Formula & Space group & Case & Theory & Remark & Result \\
\hline
cubic magnesium monoxide & Fm3̄m, cubic & Au_Mg defect, defect charge -1, concentration 1e20 cm⁻³, carrier-phonon scattering not included & r2SCAN + T-matrix and Boltzmann transport & this method missed its lab check on dopants that give free carriers; the defect's scattering is probably a little low & mode-averaged phonon-defect scattering rate at ν = 2 THz 170 ns⁻¹; mode-averaged phonon-defect scattering rate at ν = 3 THz 14 ns⁻¹; mode-averaged phonon-defect scattering rate at ν = 4 THz 21 ns⁻¹; mode-averaged phonon-defect scattering rate at ν = 6 THz 55 ns⁻¹; mode-averaged phonon-defect scattering rate at ν = 8 THz 130 ns⁻¹; mode-averaged phonon-defect scattering rate at ν = 12 THz 190 ns⁻¹ \\
3C-SiC & F-43m & interstitial O, neutral, 1e20 defects/cm³ & HSE06 (partly with r2SCAN force constants) + T-matrix and Boltzmann transport & the same calculation in r2SCAN missed its lab check; from a small supercell, whose images affect the defect strongly; rough, as an atom is too loosely held to be harmonic & mode-averaged phonon-defect scattering rate at ν = 2 THz 0.37 ns⁻¹; mode-averaged phonon-defect scattering rate at ν = 3 THz 0.98 ns⁻¹; mode-averaged phonon-defect scattering rate at ν = 4 THz 3.9 ns⁻¹; mode-averaged phonon-defect scattering rate at ν = 6 THz 72 ns⁻¹; mode-averaged phonon-defect scattering rate at ν = 8 THz 96 ns⁻¹; mode-averaged phonon-defect scattering rate at ν = 12 THz 63 ns⁻¹ \\
β-trisilicon tetranitride & - & Se_N defect, N 2c site on the threefold axis, +1 charge state, free-carrier scattering neglected, defect concentration 1 × 10²⁰ cm⁻³ & PBEsol (partly with r2SCAN force constants) + T-matrix and Boltzmann transport & the same calculation in r2SCAN missed its lab check on dopants that give free carriers; the defect's scattering is probably a little low; this method makes the pure crystal's conductivity far too high & mode-averaged phonon-defect scattering rate at ν = 2 THz 2.3 ns⁻¹; mode-averaged phonon-defect scattering rate at ν = 3 THz 94 ns⁻¹; mode-averaged phonon-defect scattering rate at ν = 4 THz 300 ns⁻¹; mode-averaged phonon-defect scattering rate at ν = 6 THz 130 ns⁻¹; mode-averaged phonon-defect scattering rate at ν = 8 THz 100 ns⁻¹; mode-averaged phonon-defect scattering rate at ν = 12 THz 120 ns⁻¹ \\
B3 aluminum monophosphide & - & As_P defect, neutral defects at 1e20 cm⁻³ & HSE06 (partly with r2SCAN force constants) + T-matrix and Boltzmann transport & the same calculation in r2SCAN missed its lab check & mode-averaged phonon-defect scattering rate at ν = 1 THz 0.10 ns⁻¹; mode-averaged phonon-defect scattering rate at ν = 1.5 THz 0.66 ns⁻¹; mode-averaged phonon-defect scattering rate at ν = 2 THz 3.2 ns⁻¹; mode-averaged phonon-defect scattering rate at ν = 3 THz 74 ns⁻¹; mode-averaged phonon-defect scattering rate at ν = 4 THz 68 ns⁻¹; mode-averaged phonon-defect scattering rate at ν = 6 THz 39 ns⁻¹ \\